{"compound": "Lu2TaNbO8", "space_group": "P2", "method": "DFT-PBEsol", "ε(0)": 18.0}
{"compound": "K3AlGa2O6", "space_group": "C2/m", "method": "DFT-r2SCAN", "ε(0)": 10.6}